| compound | space group | system | theory | remark | electron effective mass [m0] |
|---|---|---|---|---|---|
| Al5AsGa2P6 | R3m | - | PBEsol | - | 0.33 |
| Cl3I | P-1 | 0.5 GPa | r2SCAN+D3(BJ) | doubtful | 0.57 |